DFT results

[optPBE-vdW] BaCuGe3, slab cut parallel to the (100) plane, around 9 Å in thickness, indices relative to the ordered structure's axes, outermost Cu exchanged for Au: electron work function = 3.8 eV
[r2SCAN+SOC] Pd2AgZn6(10-10) in #189, film thickness 6.4 Å: electron work function = 4.6 eV
[DFT-r2SCAN] Zr3Pt2PdZn3(10-10) in #189, film thickness 6.2 Å: electron work function = 3.8 eV
[MGGAC] RuSbP(0 1 0) in #31, film thickness 11.1 Å: electron work function = 4.6 eV
[DFT-HSE06] Fe3Co(1 0 0) in #129, film thickness 8.4 Å: electron work function = 3.5 eV
[DFT-PBEsol] Ti2TaAl9 in C2/m, (100) surface, 20.5 Å film: electron work function = 4.3 eV
[DFT-PBEsol] Sc4ZrNi5(1 1 0) in #123, film thickness 6.6 Å: electron work function = 3.6 eV
[DFT-r2SCAN] YCoRuGe2(1 0 0) in #119, film thickness 4.0 Å (remark: doubtful): electron work function = 4.3 eV
[DFT-HSE06] La5PtZn4(1 0 1) in #123, film thickness 14.5 Å: electron work function = 3.0 eV
[DFT-PBEsol] Rh6CoPt2(1 0 0) in #12, film thickness 16.2 Å: electron work function = 4.9 eV
[DFT-HSE06] Sc4Zn3Si in R-3m, (10-10) surface, 4.0 Å film: electron work function = 3.5 eV
[rVV10] TaSn3S4Se4 in Pm, sheet, 3 layers (remark: doubtful): electron work function = 5.7 eV
[DFT-HSE06] Zr5Te4(1 0 1) in #87, film thickness 14.3 Å: electron work function = 3.4 eV
[DFT-HSE06] Y5RuCu4, slab cut parallel to the (110) plane, approximately 7 Å thick, with Pd on the outermost Cu sites: electron work function = 3.4 eV
[DFT-r2SCAN] Nb(1 1 1) in #227, film thickness 6.6 Å: electron work function = 4.4 eV [lab value: Nb (bcc, Im-3m): work function 4.36 eV (single crystal, (111) face)]
[DFT-PBEsol] GdPdSb, (10-10) film, about 8 Å thick, with Pt for the outermost Pd: electron work function = 4.3 eV
[r2SCAN+D3(BJ)-ATM+SOC] BaAu4As2(1 0 0) in #12, film thickness 12.0 Å: electron work function = 4.0 eV
[HSEsol] Hf2MoRu in P4/mmm, (110) surface, 11.4 Å film: electron work function = 4.3 eV
[DFT-HSE06] Co2PtAl3, slab cut parallel to the (110) plane, around 8 Å in thickness, indices relative to the ordered structure's axes, outermost Al exchanged for Si (remark: doubtful): electron work function = 4.9 eV
[SG4] HgI2, neutral I vacancy (site 1 of 3) in a sheet, 24-atom cell (remark: doubtful): electron work function = 4.2 eV
[DFT-HSE06] TaAu2Cu, slab cut parallel to the (110) plane, approximately 8 Å thick, with Ag on the outermost Au sites: electron work function = 4.1 eV
[vdW-DF] GaO(0 0 1) in #92, film thickness 9.0 Å: electron work function = 5.2 eV
[DFT-HSE06] FePtPdNi(11-20) in #160, film thickness 4.0 Å: electron work function = 4.5 eV
[DFT-PBEsol] Rh3Cu(11-20) in #166, film thickness 13.3 Å: electron work function = 4.7 eV
[optB88-vdW] NbVB(1 0 0) in #139, film thickness 9.9 Å: electron work function = 3.8 eV
[DFT-PBEsol] LaAu2ZnAl(1 0 0) in #119, film thickness 4.2 Å: electron work function = 4.0 eV
[DFT-r2SCAN] SrCaAg(0 0 1) in #12, film thickness 21.7 Å: electron work function = 2.8 eV
[DFT (LDA)] NbRhPtCu(1 0 0) in #119, film thickness 7.8 Å: electron work function = 5.0 eV
[DFT-PBEsol] Sc2TiB6(10-10) in #191, film thickness 4.6 Å: electron work function = 4.0 eV
[TM] Mg3PdAu in Cmcm, (001) surface, 9.4 Å film: electron work function = 4.1 eV
[DFT-PBEsol] Ir3Rh in Pm-3m, (111) surface, 17.6 Å film: electron work function = 5.5 eV
[MVS] SnSi8C in Cm, (010) surface, 5.6 Å film: electron work function = 5.0 eV